Calculated properties

Calculations on a regular Si atom (as a self-trapping site) near the interface of SiO2 on Si(001) (model 2) (within a-SiO2, 2.2 Å beyond interface 2, first shell of 4 O) with HSE06 (remark: one site in one model; shallow levels aren't counted) yield a q for all EF within the Si band gap of 0.00 e.

Calculations on interstitial O near the interface of HfO2/SiO2 on Si(110) (3.3 Å into the Si from interface 1, the upper (110) face of Si against SiO2, bonded to 2 Si at charge 0) with HSE06 (remark: one site in one model; shallow levels aren't counted) yield a q for all EF within the Si band gap of 0.00 e.